At the PET-OMat-S (machine-learned potential) level, rhombohedral NiRhF<sub>6</sub> (10-10) (R-3) (5.7 Å thick) shows a γ<sub>surf</sub> of 0.42 J/m².

According to optB86b-vdW, the (11-20) surface of Sc2AsS (R-3m) (13.1 Å film) has a calculated band gap E<sub>g</sub> of 0.00 eV.

According to rev-vdW-DF2, Ni substituting for Rh in Nb2RhCo2 (P4/mbm) (1 in 6) has a DOS within ~0.4 eV of E<sub>F</sub> of 0.856 states/eV per atom.

At the SG4 level, rhombohedral CsClF<sub>6</sub> (R-3m) shows an average high-frequency dielectric constant of 2.390, a static refractive index n(0) averaged over directions of 1.546 and an optical anisotropy Δn (n<sub>e</sub> − n<sub>o</sub>) of 0.005.

According to rVV10, a neutral P-on-Sb antisite defect (PSb) in rhombohedral Al<sub>7</sub>P<sub>4</sub>Sb<sub>3</sub> (R3) (vs. pure elements, 42 atoms/cell) (remark: doubtful: it includes the strain energy of another functional's geometry) has an E<sub>form</sub> of -1.13 eV.

According to MS2, tetragonal iron hemiboride (1 0 1) (I4/mcm) (6.4 Å thick) has a calculated band gap E<sub>g</sub> of 0.00 eV. As measured, bulk Fe2B (I4/mcm) has a band gap of 0 eV (a metal, no gap).

According to MACE-MPA-0 (machine-learned potential), an Al-on-Mg substitution (AlMg) (site 4 of 5) in tetragonal Mg<sub>12</sub>In<sub>3</sub>Ga (P4/mmm) (1 out of 48) has a substitution energy of 0.26 eV.

At the HSE06 hybrid DFT level, the (11-20) surface of layered LiRhO2 (R-3m) (9.1 Å film) shows an ionization potential of 4.97 eV.

According to r2SCAN+D3(BJ)-ATM, monoclinic Sr<sub>5</sub>S<sub>4</sub>Se (1 0 0) (C2/m) (6.1 Å thick) has a γ<sub>surf</sub> of 1.37 J/m².

At the DFT (PBEsol) level, monoclinic Ca<sub>2</sub>Cu<sub>2</sub>Si (0 1 0) (C2/c) (11.0 Å thick) shows a DOS within ~0.2 eV of E<sub>F</sub> of 0.461 states/eV per atom.

At the r2SCAN meta-GGA level, Pt12GaPbAl2 (I4/mmm) shows a calculated band gap E<sub>g</sub> of 0.00 eV.

At the HSE06 hybrid DFT level, tetragonal Ti<sub>8</sub>Ni<sub>2</sub>CuAg (I4/mmm) shows a heat of formation of -0.16 eV/atom.

At the r2SCAN+SOC level, P substituting for N in theta-TaN (P-6m2) (1 in 18) (remark: doubtful: it includes the strain energy of another functional's geometry) shows a substitution energy of 3.12 eV.

According to DFT (PBEsol), a Ge-on-Ga substitution (GeGa) (site 4 of 4) in rhombohedral Ga<sub>4</sub>AlAsSb<sub>4</sub> (R3m) (8.33% Ge-doped) has a DOS within ~0.4 eV of E<sub>F</sub> of 0.151 states/eV per atom.

At the WC level, monoclinic CsRbIn<sub>2</sub>Br<sub>4</sub> (C2) (remark: doubtful: it includes the strain energy of another functional's geometry) shows a heat of formation of -1.26 eV/atom.

At the r2SCAN meta-GGA level, monoclinic BaCuBiSe<sub>3</sub> (0 1 0) (P2<sub>1</sub>/m) (6.2 Å thick) shows a γ<sub>surf</sub> of 0.54 J/m².

According to PBEsol+DMFT, monoclinic HfZr<sub>2</sub>Fe<sub>2</sub>Co<sub>7</sub> (C2) has a largest persistent d-electron local moment in the paramagnet of 1.229 Bohr magnetons, a maximum short-time (τ = 0) d-shell moment of 2.112 Bohr magnetons and a quasiparticle mass renormalisation of 2.047.

According to r2SCAN+SOC, the (100) surface of YPt2Cu2 (I4/mmm) (5.6 Å film) (remark: doubtful) has a DOS within ~0.2 eV of E<sub>F</sub> of 0.300 states/eV per atom.

At the HSE06 hybrid DFT level, trigonal Y<sub>3</sub>GeTe<sub>2</sub> (10-10) (P-3m1) (11.0 Å thick) shows a calculated band gap E<sub>g</sub> of 0.00 eV.

According to HSE06 hybrid DFT, tetragonal Mg<sub>5</sub>In<sub>4</sub>Al (1 1 0) (P4/mmm) (9.0 Å thick) has a vacuum work function of 3.93 eV.

According to DFT (PBEsol), trigonal Ga<sub>5</sub>AlN<sub>3</sub>As<sub>3</sub> (P31m) has an elastic constant C<sub>33</sub> of 209.9 GPa, an elastic constant C<sub>44</sub> of 41.84 GPa, a Poisson's ratio (Hill) of 0.313, a hardness (Vickers, empirical estimate) of 6.348 GPa, a v<sub>L</sub> (polycrystal) of 5.339 km s⁻¹ and an isotropic aggregate V<sub>S</sub> of 2.788 km s⁻¹.

At the DFT (PBEsol) level, a neutral Si vacancy (4-fold site) in Y2Pt4GeSi3 (P-4m2) (30-atom cell) shows a DOS within ~0.4 eV of E<sub>F</sub> of 0.496 states/eV per atom.

At the r2SCAN meta-GGA level, a neutral Nb vacancy (8-fold site) in Ta3Nb4Fe (P4/mmm) (32-atom cell) (remark: doubtful) shows a net spin magnetisation per cell of 3.051 Bohr magnetons.

According to HSE06 hybrid DFT, the (100) surface of PtCu2Al (I-4m2) (5.6 Å film) (remark: doubtful) has a DOS within ~0.2 eV of E<sub>F</sub> of 0.247 states/eV per atom.

At the r2SCAN+rVV10 level, a neutral Nb monovacancy (VNb) in tetragonal niobium oxide tribromide (P-42<sub>1</sub>m) (40 atoms per supercell) shows a net spin magnetisation per cell of 1 Bohr magnetons and a maximum spin magnetic moment on a single atom of 0.415 Bohr magnetons.

At the r2SCAN meta-GGA level, orthorhombic Fe<sub>5</sub>Ni<sub>6</sub>Ge (0 0 1) (Immm) (15.7 Å thick) shows a vacuum work function of 4.62 eV.

According to DFT (PBEsol), a (010) slab of TaMoSi (~12 Å thick ({100} of the parent tetragonal lattice), outermost Ta replaced by V) has a vacuum work function of 3.98 eV.

According to DFT-LDA, a (11-20) slab of Ni<sub>2</sub>Ga<sub>2</sub>Al (thickness: approx. 8 Å, indexing: ordered cell, substitution: Si for outermost Al) has a vacuum work function of 4.99 eV.

According to PET-MAD-S 1.6 (machine-learned potential), a neutral S self-interstitial (S<sub>i</sub>) in hexagonal Zr<sub>4</sub>AsN<sub>2</sub>S (P-6m2) (vs. pure elements, 32 atoms/cell) has an E<sub>form</sub> of 3.67 eV.

At the MACE-MPA-0 (machine-learned potential) level, Fe4Pt4Ni (I4/mmm) shows an elastic constant C<sub>44</sub> of 109.7 GPa, a Poisson's ratio (Hill) of 0.325, a v<sub>L</sub> (polycrystal) of 4.563 km s⁻¹, an isotropic aggregate V<sub>S</sub> of 2.322 km s⁻¹ and a θ<sub>D</sub> from the mean sound velocity of 323.1 K.

According to PBEsol+SOC, monoclinic TaV<sub>5</sub> (P2/m) has a calculated band gap E<sub>g</sub> of 0.00 eV.

According to DFT (PBEsol), orthorhombic La<sub>3</sub>LuCr<sub>4</sub>C<sub>2</sub>Si<sub>4</sub> (Amm2) has a DOS within ~0.4 eV of E<sub>F</sub> of 0.849 states/eV per atom and an excess enthalpy over a mechanical mixture of I4/mmm La<sub>2</sub>Cr<sub>2</sub>CSi<sub>2</sub> and I4/mmm Lu<sub>2</sub>Cr<sub>2</sub>CSi<sub>2</sub> of 13.66 meV atom⁻¹.